Calculated properties

Formula	Symmetry	System	Theory	Remark	Result
pristine Ta(110)	-	surface Ta atom (bonded to 9 Ta, and to O and N of the adsorbate; 0.2 Å above the adsorbate-free surface's top heavy atom) beside reacted NO (split into N (on Ta) and O (on Ta)), coverage = 0.81/nm2	r2SCAN+rVV10	other products may be lower	smallest bond length d(Ta–Ta) 2.76 Å; Ta-Ta bond length (max) 3.38 Å; distance from surface Ta to the bonded O atom of the adsorbate 1.99 Å; distance from surface Ta to the bonded N atom of the adsorbate 2.01 Å
BaZrO3-based perovskite alloy with 1 Nb on the Zr sublattice and 1 N on the O sublattice per 8 formula units	-	lowest-energy configuration found, zero stress, space group P4, pseudocubic axes with a ≤ b ≤ c	DFT (PBEsol)	not checked against measurements; includes local shifts around the defects	average polar displacement of Zr along a 0.000 Å; average polar displacement of Zr along b 0.000 Å; average polar displacement of Zr along c 0.026 Å; ionic polarisation using formal charges 6.0 μC cm⁻²
Ti(N(CH3)2)2Cl adsorbed on Al-terminated Al3Ti(110) precovered with 8.6 C per nm²	-	1.4 nm² cell	rev-vdW-DF2	this method missed its lab check on clean surfaces; the surface itself rearranges; the layer rearranges into a higher form than its reference, and a lower one may exist; an adsorbed state may be short-lived; the layer has a lower arrangement that the search missed; may include a further rebuilding of the surface	formation energy referenced to solid Ti and gas-phase CH4, NH3, HCl and H2 -2.13 eV; adsorption energy difference from the bare surface (positive if weaker) -1.57 eV
hafnium(III) nitride	Fm-3m, #225	Ir(i)	optB86b-vdW on r2SCAN geometries	not checked against measurements; it pushes an atom of N off its site	dissolution energy of Ir, referenced to bulk Ir 9.06 eV
interstitial O near the a-ZrO2/a-SiO2 interface	-	0.4 Å into amorphous ZrO2 from interface 1, bonded to 1 O + 1 Zr at charge +2 and to 1 Si + 1 Zr at charge -2	hybrid DFT (HSE06)	one site in one model; includes a wider rearrangement of the stack; not converged with the cell's size; this method missed its lab check	+1/0 trap level above the valence band edge of amorphous ZrO2 1.32 eV; trap level (+1/0) below E_C of a-ZrO2 3.74 eV; +1/0 trap level above the valence band edge of amorphous SiO2 2.09 eV; trap level (+1/0) below E_C of a-SiO2 5.38 eV; 0/-2 trap level above the valence band edge of amorphous ZrO2 1.34 eV; trap level (0/-2) below E_C of a-ZrO2 3.72 eV
Ru at the Σ5 (210)[001] symmetric tilt grain boundary in bcc W	-	substituting for W 0.3 Å from the boundary plane, one solute atom per 0.90 nm²	DFT (r2SCAN)	this method missed its lab check	ΔE_seg (bulk W substitutional reference, negative = exothermic segregation) -1.47 eV
Ge4Se3S	P-1	interstitial O, an ordered alloy	DD-RSH-CAM	-	nearest-neighbour distance d_NN of O (neighbour: Ge), charge 0 1.72 Å; nearest-neighbour distance d_NN of O (neighbour: Ge), charge -2 1.92 Å
Ge–Si bond cleavage in Ge(OH)F2-SiH3 (a cluster model of SiGe) by OH⁻ in aqueous solution	-	3 added explicit waters, c(etchant) = 1 mol/L, along the associative path	ωB97M-V/SMD//B3LYP-D4	this method missed its lab check; ωB97M-V's barriers for Ge and SiGe are far above those from measured etch rates	gas-phase electronic contribution to ΔG‡ at 25 °C 142.4 kJ/mol; implicit solvation contribution to the free energy barrier at 25 °C 20.9 kJ/mol; ZPE contribution to ΔG‡ at 25 °C -10.8 kJ/mol; thermal contribution to the activation enthalpy (excluding zero-point energy) at 25 °C -0.7 kJ/mol; entropic component of the activation free energy (−TΔS, 25 °C) -0.3 kJ/mol
formation of HCO* and H* from HCHO* on the Ru(0001) slab with Cp preadsorbed at a surface density of 1.9 nm⁻²	-	A = 1.59 nm²	r2SCAN+rVV10//rev-vdW-DF2	the same calculation in rev-vdW-DF2 missed its lab check on clean surfaces' barriers; any barrier to entering the layer is left out; a reactant or product has no intact minimum	transition-state level on the energy profile, with the gas-phase reactant as zero -1.49 eV
gaseous MnCp(CO)(N2)	-	name: carbonyl(cyclopentadienyl)(dinitrogen)manganese	PBE0-D3(BJ)//ωB97X-D3(BJ)	not checked against measurements	anion vertical detachment energy 1.03 eV
4H-SiC	P63mc	vanadium (V, which isn't a vacancy) on Si's site next to interstitial H, on the hexagonal site of Si, net spin 2 μB at charge 0 and 1 μB at charge -1, in a metastable form at charge 0	DFT (r2SCAN)	a lower electronic state was found; the carrier moves to other atoms on the way, and a lower barrier may exist; one vibration describes it poorly; such barriers missed their lab check, and real ones can be far lower	height of the crossing point above the initial-state minimum in the configuration coordinate diagram, hole capture at q = -1 0.03 eV
zero-bias MIM junction of FE ZrO2(111) (Pca2_1) with Ru(0001) on both sides	-	6 cation planes thick, hcp Ru strained to fit the film, abrupt single-domain model, polarization counted from cubic fluorite, with 1/2 N added for each outermost cation at its top interface, polarized toward the top interface	LDA on r2SCAN+rVV10 geometries	not checked against measurements; includes any change in the interface's reconstruction	excess-N formation energy E_f relative to the stoichiometric interface (μ_N from N2 at 0 K, uncorrected) -1.47 eV per N added
missing Ga atom near the Al2O3/Ga-terminated GaAs(001) interface	-	interface 1 (Al2O3 on the upper cation-terminated (001) face of GaAs), 0.1 Å into GaAs, bonded to 2 As + 3 O	TASK	one site in one model; includes a wider rearrangement of the stack; not converged with the cell's size; the same calculation in HSE06 missed its lab check	energy of the -1/-3 transition level relative to the valence-band edge of GaAs 0.55 eV
single Ta adatom on the Rh(110) surface	-	-	RPBE	the same calculation in r2SCAN+rVV10 missed its lab check on barriers; the adatom is metastable, as it's lower once it enters or rearranges the surface	lowest hopping diffusion barrier 0.309 eV; adatom migration barrier for hopping in the second most favorable direction 1.946 eV; barrier for replacement of a surface-layer atom by the adatom (exchange process) 0.300 eV
Ga7AlAs8	F-43m, #216	Mn(Ga), atomically ordered alloy, substitution at the 4a Wyckoff site, 4 neighbouring As atoms, average site–As distance 2.46 Å	r2SCAN with HSE06 band edges	a further charge may be stable; this method missed its lab check	maximum stable charge state, q_max 0.00 e; lowest thermodynamically stable charge state -1 e
Si vacancy with added 3 H near the interface of nitrided SiO2 on 4H-SiC(11-20)	-	2.2 Å on the 4H-SiC side of interface 1	hybrid DFT (HSE06)	one site in one model; one charge is only metastable; the defect moves or rebonds away from this site; includes a wider rearrangement of the stack; its depth differs with its charge; this method missed its lab check	ε(+3/+1) − E_VBM, 4H-SiC -0.34 eV; ε(+2/+1) − E_VBM, 4H-SiC -1.18 eV